Computed values

half-Heusler CoHfSb by revTPSS => formation energy -0.72 eV/atom
IrLa4Pd in C2/c, 193Ir Mössbauer parameters by r2SCAN => quadrupole splitting (Ir) -4.70 mm/s, field gradient Vzz (Ir) -28.9 ×10²¹ V/m², field gradient's asymmetry (Ir) 0.58
CoGa4Ir5 in P4/mmm by r2SCAN => electrons per atom (filled shells, Co 3d) 7.6, band centre from the Fermi level (filled shells, Co 3d) -2.53 eV, electrons per atom (filled shells, Ir 5d) 8.1, band centre from the Fermi level (filled shells, Ir 5d) -3.47 eV, electrons per atom (filled shells, Ga 4s) 1.0, band centre from the Fermi level (filled shells, Ga 4s) -8.62 eV
P2Se6Sn2 in P2_1/c by r²SCAN + SOC (remark: The undoped crystal's own electrons and holes change the coefficient by 10 μV/K or more up to 10¹⁸ per cm³ at 900 K, and the second set's often at heavier doping and lower temperature too. Those values hang on the gap, and on giving electrons and holes the same relaxation time. r2SCAN usually makes a gap too narrow. HSE06 gives these bands a gap of 1.67 eV) => undoped conductivity over relaxation time (best conducting, 600 K) 4.5e-05 ×10¹⁸ per Ω m s, undoped conductivity over relaxation time (second, 600 K) 1.4e-05 ×10¹⁸ per Ω m s, undoped conductivity over relaxation time (third, 600 K) 1.2e-05 ×10¹⁸ per Ω m s
CaCoIr2Ga4 in R-3m by r2SCAN => field gradient's asymmetry (Ca) 0.16
CoF6HgZn in P-31c by r²SCAN+U => field gradient Vzz (Hg) -0.26 ×10²¹ V/m², field gradient's asymmetry (Hg) 0.02, quadrupole coupling size (Hg) 2.42 MHz, highest NQR line (Hg) 1.21 MHz
amorphous TiO2, interstitial C, mean over sites by HSE06 (remark: this method missed its lab check; a learned potential made the glass; only 1 of 6 sites gave a value) => vertical level above valence band (charge -1 to -2) 4.37 eV, vertical level below conduction band (charge -1 to -2) -0.10 eV, vertical level above valence band (charge -4 to -3) 2.14 eV, vertical level below conduction band (charge -4 to -3) 2.13 eV
Ag2CaO4 in I4_1/a, Ag_{i} center, in equilibrium with the phases into which the crystal would decompose by r²SCAN with HSE06 band edges (remark: further charges may be stable) => formation energy with Fermi level at valence band top (charge +3) -0.45 eV, formation energy with Fermi level at valence band top (charge +2) 0.11 eV